Task: estimate the PET-OMat-S (machine-learned potential) result for ordered CdTe₀.₇₅Se₀.₂₅ (Pm3̄m) (remark: doubtful: the cell and its end members may not have kept one structure).
Answer: alloy formation enthalpy from the Fm3̄m parent compounds CdTe and CdSe 22.76 meV per atom

Task: estimate the DFT (PBEsol) result for ordered CdTe₀.₅Se₀.₅ (P4/mmm).
Answer: alloy formation enthalpy from the Fm3̄m parent compounds CdTe and CdSe 34.23 meV per atom